## NASICON-type NaTi₂As₃O₁₂
r²SCAN results
enthalpy of formation: -2.1 eV/atom

## MnHfSb₂ [P3̄m1], 121Sb nuclear gamma resonance (NGR) spectrum
r²SCAN results
Sb Mössbauer isomer shift with respect to InSb: 1.18 mm/s
electric quadrupole interaction parameter eQV_zz for antimony: -1.19 mm/s
principal EFG component Vzz at the Sb site: 2.71 ×10²¹ V/m²
electric field gradient asymmetry η at the antimony nucleus: 0.00

## In₂AgCu [Amm2]
r²SCAN results
worst-axis resistivity scaling figure of merit ρ0 × λ: 11.8 ×10⁻¹⁶ Ω m²

## Cs3SI [Pnma]
r2SCAN+rVV10 results
mean net atomic charge of Cs from Bader analysis: 0.77 e
mean net atomic charge of S from Bader analysis: -1.48 e
mean net atomic charge of I from Bader analysis: -0.81 e